Simulation summary

Ba2NiF6, (0001) film, about 9 Å thick (on the ordered crystal's own axes), with Sr for the outermost Ba / HSE06 hybrid DFT / ionization potential (IP): 7.00 eV
HfZr$_2$SnS$_8$ (space group P3m1, no. 156), Cl incorporated on the S sublattice (site 1 of 8), 1 in 24 / DFT-LDA (remark: doubtful: it includes the strain energy of another functional's geometry) / ΔE$_{sub}$: -0.36 eV
ordered CaBiO$_2$I$_{0.25}$Cl$_{0.75}$ (space group Cm, no. 8) / HSE06 hybrid DFT / atomic volume: 20.0 A^3/atom
Zr$_5$TaSi$_4$ (space group P4/m, no. 83), neutral H interstitial, 30-atom cell / r2SCAN meta-GGA / maximum atomic displacement in the host lattice: 0.039 Å
Hf3CrAl2C2 (space group P3m1), Si substituting for C (next to 3 Cr and 3 Hf), 1 in 8 / PBEsol+DMFT / highest long-lived on-site d-electron moment in the paramagnetic (PM) phase: 1.361 μB / largest instantaneous d-shell magnetic moment: 2.473 μB
ordered Cd$_{0.8}$Zn$_{0.2}$S$_{0.2}$Te$_{0.8}$ (space group R3m, no. 160) / Stillinger-Weber (force field) / bulk modulus K: 48 GPa
fcc metallic rhodium, substitutional Zr impurity, 1 in 27 / rev-vdW-DF2 (remark: doubtful: it includes the strain energy of another functional's geometry) / ΔE$_{sub}$: -2.29 eV
V$_2$In (space group I4/mmm, no. 139) / DFT-LDA / near-Fermi-level density of states (DOS, window half-width ≈ 0.2 eV): 0.741 states/eV per atom / ⟨v$_F$⟩: 3.332 10⁵ m/s
MnFe2Ni3 (space group Amm2), (110) surface, 3.7 Å film / DFT (PBEsol) / net spin moment: 1.92 Bohr magnetons per atom
ordered Mg$_{0.5}$Cd$_{0.25}$Hg$_{0.25}$Te (space group I$\bar{4}$, no. 82) / r2SCAN meta-GGA / bulk modulus K: 39 GPa
L12 Pt$_3$Al, Ge incorporated on the Al sublattice, 1 in 8 / r2SCAN meta-GGA / near-Fermi-level density of states (DOS, window half-width ≈ 0.4 eV): 0.553 states/eV per atom
Zr$_2$Ni$_3$ (space group Cmce, no. 64) / PET-OMat-S (machine-learned potential) / atomic volume: 15.4 A^3/atom
ZrTaW$_2$C$_4$ (space group P2$_1$/m, no. 11), (010)-oriented surface, 7.8 Å film / HSE12s / E$_{vac}$ − E$_F$: 3.97 eV
Ba$_4$SbTe$_2$Br (space group I4/mmm, no. 139), (100)-oriented surface, 3.4 Å film / rev-vdW-DF2 / electron affinity χ: 2.64 eV
Ni$_3$Zn (space group Pm$\bar{3}$m, no. 221) / DFT (PBEsol) / net spin moment: 0.30 Bohr magnetons per atom
ordered In$_{0.2}$Ga$_{0.4}$Al$_{0.4}$Sb (space group Cm, no. 8), (010)-oriented surface, 8.8 Å film / DFT (PBEsol) / computed minimum direct band gap: 0.803 eV
LaScNi4 (space group F-43m), Hf substituting for Sc, 1 in 4 / DFT (PBEsol) / ΔE$_{sub}$: 0.53 eV
ordered GeSe$_{0.25}$Te$_{0.75}$ (space group Cm, no. 8), As incorporated on the Te sublattice (site 2 of 2), 1 in 9 / PET-OMAD-S (machine-learned potential) / ΔE$_{sub}$: 0.36 eV
SrCaHgP$_2$ (space group Cmc2$_1$, no. 36), Na incorporated on the Sr sublattice, 1 in 6 / DFT (PBEsol) / computed largest spacing between adjacent energy levels near the Fermi level: 0.552 eV / computed gap between the highest occupied and lowest unoccupied levels: 0.000 eV
NaNiAsO4 (space group R-3), H substituting for O (3-fold site), 1 in 24 / r2SCAN meta-GGA / cell length a: 4.953 Å / c lattice constant: 26.40 Å / mean dopant–nearest-neighbour distance: 1.708 Å / volume change per atom: -0.062 %
Dy$_2$Pd$_2$Cd (space group P4/mbm, no. 127), (100)-oriented surface, 3.8 Å film / PBEsol+SOC / net spin moment: 1.83 Bohr magnetons per atom
Eu$_2$H$_3$Br (space group P$\bar{3}$m1, no. 164), (11$\bar{2}$0)-oriented surface, 5.9 Å film / HSE06 hybrid DFT / ionization potential (IP): 2.84 eV
YNi$_2$Al$_2$ (space group I4/mmm, no. 139), (100)-oriented surface, 6.0 Å film / HSE06 hybrid DFT / computed band gap: 0.00 eV
Sc$_4$Au$_3$Sn (space group R$\bar{3}$m, no. 166), (10$\bar{1}$0)-oriented surface, 5.6 Å film / r2SCAN meta-GGA / E$_{surf}$: 1.16 J/m^2
Pb$_2$CdSeTe$_2$ (space group P3m1, no. 156) / PET-MAD-S 1.6 (machine-learned potential) / ΔH$_f$: -0.54 eV atom⁻¹
Ca2Pd3 (space group P4/mbm), (100) surface, 3.5 Å film / r²SCAN+rVV10+SOC (remark: doubtful: it includes the strain energy of another functional's geometry) / E$_{surf}$: 1.15 J/m^2
SrHf$_7$C$_8$ (space group P4/mmm, no. 123), far pair / DFT (PBEsol) (remark: doubtful) / pair interaction energy (negative = attractive): 0.323 eV
Cs2PdI2Cl4 (space group No. 139), (100) facet, 4.0 Å slab / HSE06 hybrid DFT / computed minimum direct band gap: 2.321 eV
ordered Ta$_{0.75}$Nb$_{0.25}$NO (space group C2, no. 5) / HSE06 hybrid DFT / computed band gap: 2.42 eV
Ti$_9$ZnIn$_2$ (space group P4/mmm, no. 123), neutral Ti vacancy defect (site 4 of 4), 24-atom cell / DFT (PBEsol) / near-Fermi-level density of states (DOS, window half-width ≈ 0.4 eV): 1.308 states/eV per atom
Pt5Ni7 (space group C2/m) / HSEsol / near-Fermi-level density of states (DOS, window half-width ≈ 0.4 eV): 0.275 states/eV per atom / spin polarisation of the electronic states near the Fermi level: -17.35 % / max. atomic spin moment m$_s$: 1.183 μB
Cu$_3$BiS$_4$ (space group Pmn2$_1$, no. 31), (010)-oriented surface, 13.0 Å film / DFT (PBEsol) / E$_{surf}$: 0.34 J/m^2